Simulation summary

- reduced-density amorphous InGaZnO4 (ρ = 5.53 g cm⁻³), H atom (neighbours Ga at 1.66 Å (which has 3 O), Zn at 1.83 Å (3 O); nearest O at 2.65 and 2.75 Å) at an O vacancy holding one H (charge 0; as H on metal; the missing O was bonded to 1 In, 1 Ga and 1 Zn; nearest metals Ga at 1.7 Å, Zn at 2.2 Å, In at 2.6 Å, Zn at 3.1 Å and Zn at 3.5 Å): r2SCAN (remark: not checked against measurements; a learned potential made the glass; this form is never the stable one in HSE06) isotropic ¹H HFCC 22.8 MHz, ¹H hyperfine interaction along the principal axis of weakest coupling 20.2 MHz, principal hyperfine parameter A_ii of ¹H (second largest in magnitude) 20.6 MHz, largest-magnitude principal value of the ¹H hyperfine tensor 27.5 MHz